{"compound": "C11b Cr2Al", "space_group": "I4/mmm", "system": "-0.8% biaxial strain in the (110) plane", "method": "DFT-PBEsol", "remark": "without LO-TO splitting", "highest optical phonon frequency at Γ [cm⁻¹]": 402}
{"compound": "Si₂CN₄", "space_group": "Aea2", "system": "biaxially strained by +0.5% in the (001) plane", "method": "r²SCAN+D4", "frequency of the lowest Γ-point optical mode (negative values denote imaginary frequencies) [cm⁻¹]": 105.2, "ε∞ (isotropic average)": 3.350, "directionally averaged long-wavelength refractive index": 1.830}
{"compound": "ordered CdS₀.₂₅Se₀.₇₅", "space_group": "Pmmm", "method": "DFT-HSE06", "remark": "doubtful", "calculated Eg (direct) [eV]": 0.655}
{"compound": "La3FeIn", "space_group": "P4mm", "method": "DFT-r2SCAN", "formation energy per atom [eV per atom]": -0.2}
{"compound": "Bi₂TbLi₃", "space_group": "P-3m1", "method": "DFT-r2SCAN", "frequency of the lowest Γ-point optical mode (negative values denote imaginary frequencies) [cm⁻¹]": 67.93}
{"compound": "CdAg₂SiS₄", "space_group": "Pmn2₁", "system": "biaxially strained by +0.8% in the (010) plane", "method": "DFT-HSE06", "maximum first-shell bond length around silver [Å]": 2.593, "strain perpendicular to the (010) plane [%]": -0.866}
{"compound": "LiNbO3-type ZnTiO3", "space_group": "R3c", "system": "-1.5% uniaxial strain along [0001]", "method": "r²SCAN+D3(BJ)-ATM", "remark": "without LO-TO splitting", "highest optical phonon frequency at Γ [cm⁻¹]": 791}
{"compound": "MnP-type NiSi", "space_group": "Pnma", "experiment": "resistivity = 10.5 μΩ cm (298 K)", "method": "DFT-PBEsol", "room-temperature resistivity [μΩ cm]": 9}